Simulation summary

Ti6In2N(111) slab in Fm-3m, 19.1 Å slab by vdW-DF2 (remark: doubtful: it includes the strain energy of another functional's geometry) → surface energy 1.42 J/m2
Ti2TaMo6(010) slab in C2/m, 6.6 Å slab by r2SCAN+SOC (remark: doubtful: it includes the strain energy of another functional's geometry) → surface energy 2.98 J/m2
HfTiMoCo(110) slab in F-43m, 6.6 Å slab by MACE-MPA-0 (machine-learned potential) → surface energy 2.11 J/m2
Sc3PdAl3Si2 in P-62m, (10-10) surface, 11.4 Å film by HSE (remark: doubtful: it includes the strain energy of another functional's geometry) → surface energy 1.39 J/m2
NbW3(110) slab in Fm-3m, 4.5 Å slab by r²SCAN → surface energy 3.15 J/m2
Sr2Au2PAs(11-20) slab in P-6m2, 8.8 Å slab by sX-LDA (remark: doubtful: it includes the strain energy of another functional's geometry) → surface energy 0.84 J/m2
CoPtCu4(10-10) slab in P-3m1, 4.5 Å slab by optPBE-vdW (remark: doubtful: it includes the strain energy of another functional's geometry) → surface energy 1.70 J/m2
Zn2WMoN4(11-20) slab in P-6m2, 5.8 Å slab by GGA-PBEsol → surface energy 2.64 J/m2
Co4Pt3Ni in Immm, (010) surface, 7.5 Å film by GGA-PBEsol → surface energy 2.59 J/m2
YAlO3(010) slab in Pmc21, 11.3 Å slab by r²SCAN → surface energy 1.44 J/m2
Ir6CoGa5 in Immm, (001) surface, 19.1 Å film by HSE (remark: doubtful: it includes the strain energy of another functional's geometry) → surface energy 1.78 J/m2
Gd2S3-type Y2O3(001) slab in Pnma, 12.8 Å slab by r²SCAN → surface energy 2.02 J/m2; vs experimental value: Y2O3 (cubic, Ia-3): mean surface energy 1.66 J/m² (surface enthalpy)
NbRuCo(10-10) slab in P63/mmc, 14.5 Å slab by r²SCAN (remark: doubtful) → surface energy 2.44 J/m2
Ba2CN2I2(010) slab in C2/m, 4.7 Å slab by PET-OMAD-S (machine-learned potential) → surface energy 0.22 J/m2
CoCu5Al(100) slab in I4mm, 5.2 Å slab by HSE (remark: doubtful: it includes the strain energy of another functional's geometry) → surface energy 1.40 J/m2
Ca6PdBi2(10-10) slab in P-62m, 21.7 Å slab by r²SCAN → surface energy 0.53 J/m2
Ag2MnCr2S6(010) slab in C2/m, 5.1 Å slab by r²SCAN (remark: doubtful: the run may have ended in a false, metastable or unconverged electronic or spin state) → surface energy 0.87 J/m2
Ti5WRu6(001) slab in Immm, 12.9 Å slab by GGA-PBEsol → surface energy 2.60 J/m2
MgScIrNi(110) slab in F-43m, 6.6 Å slab by r²SCAN → surface energy 1.71 J/m2
K2MgH3F in Immm, (100) surface, 9.9 Å film by r²SCAN → surface energy 0.40 J/m2
NbWMo2(100) slab in Immm, 11.1 Å slab by r2SCAN+SOC → surface energy 3.66 J/m2
La2Rh2Pd(100) slab in P4/mbm, 3.7 Å slab by GGA-PBEsol → surface energy 1.18 J/m2
CaMnRhP2(100) slab in I-4m2, 3.9 Å slab by GGA-PBEsol → surface energy 1.67 J/m2
ZrAsS(100) slab in Immm, 7.2 Å slab by LDA (remark: doubtful: it includes the strain energy of another functional's geometry) → surface energy 1.46 J/m2
FeRh2Pt in I-4m2, (100) surface, 7.6 Å film by vdW-DF2 (remark: doubtful: it includes the strain energy of another functional's geometry) → surface energy 1.65 J/m2
Mg2NiAg in Fm-3m, (110) surface, 8.9 Å film by PET-OMat-S (machine-learned potential) → surface energy 0.97 J/m2
BaCa2Mg(110) slab in P4/mmm, 8.3 Å slab by PET-OMAD-S (machine-learned potential) → surface energy 0.37 J/m2
TiTa2W2Mo4(100) slab in C2/m, 6.4 Å slab by vdW-DF (remark: doubtful: it includes the strain energy of another functional's geometry) → surface energy 3.05 J/m2
Nb4InB2P(11-20) slab in P-6m2, 6.5 Å slab by SG4 (remark: doubtful: it includes the strain energy of another functional's geometry) → surface energy 2.96 J/m2
Sr2PdGa10(101) slab in I4/mmm, 12.9 Å slab by PET-OMAD-S (machine-learned potential) → surface energy 0.79 J/m2
Pb2SSe(100) slab in Fmmm, 10.6 Å slab by r²SCAN → surface energy 0.51 J/m2
Nb2Te3(010) slab in P21/m, 8.9 Å slab by PET-OMat-S (machine-learned potential) → surface energy 0.66 J/m2